Calculated properties

RuSbS (space group P21/c), (001) surface, 5.7 Å film | DFT (LDA) | E_vac − E_F 4.85 eV
(001)-oriented MnP-type PdSi surface, 6.2 Å film | DFT-PBE | E_vac − E_F 4.53 eV
SnGeSSe (space group Pmc21) | DFT-PBEsol | mean atomic volume 22.6 Å3/atom
(110)-oriented CsCl-type CsAu surface, 15.5 Å film | HSE06@PBE | ionization potential (IP) 3.90 eV; vs measured: CsAu (Pm-3m): ionisation energy = 4 eV (photoemission threshold)
MgZn4O5 (space group R3m) | DFT-PBE | length of lattice vector a 3.272 angstrom | length of lattice vector c 39.96 angstrom
Zn3GeO4 (space group R3m) | DFT-r2SCAN | calculated bandgap energy 0.57 eV
ilmenite-type MnNiO3 (space group R-3) | PW91 (remark: not the ground state) | largest local spin magnetic moment μ_spin 2.864 Bohr magnetons; vs measured: ordered moment = 2.2 μB (for Mn, neutron diffraction)
Pt2SSe3 (space group P2/m) | PBE+D3(BJ) | mean atomic volume 19.2 Å3/atom
(010)-oriented GeSiO4 surface (space group P2_12_12), 9.4 Å film | DFT-PBE | mean nearest-neighbour distance 1.735 angstrom | film thickness measured between the outermost atomic centers 8.943 angstrom | smallest interatomic separation 1.633 angstrom
Cs4CdPb3Br12 (space group Im-3m) | PET-OMat-S (machine-learned potential) | mean atomic volume 41.3 Å3/atom
Sb2S3 (space group R-3m), sheet, 3 layers | optB88-vdW | calculated minimum vertical band gap 0.426 eV; vs measured: bulk Sb2S3 (Pnma): smallest direct gap = 1.72 eV (single crystal, direct, optical absorption)
(11-20)-oriented LuAuGe surface (space group P6_3mc), 8.7 Å film | DFT-PBE (remark: doubtful: the gap is so narrow that the bands may be crossed or inverted) | calculated minimum vertical band gap 0.104 eV